{"formula": "H5La5NaS4", "sg": "R3m, No. 160", "case": "(01-18) surface", "xc": "DFT-r2SCAN", "γ_surf [J/m2]": 0.64}